Calculated properties

| compound | method | remark | Δ_rH(298 K) [kJ/mol] |
|---|---|---|---|
| gas-phase protolysis Pt(MeCp)(CH3)3 + (CH3)3CNH2 → Pt((CH3)3CNH)(MeCp)(CH3)2 + CH4 | PW6B95-D3(BJ)//ωB97X-D3(BJ) | the same calculation in ωB97M-V missed its lab check on transition metals' reaction enthalpies | 21.3 |
| protolytic elimination of HF from InFI₂ + HI to form InI₃ in the gas phase | CCSD(T)//ωB97X-D3(BJ) | - | -85.6 |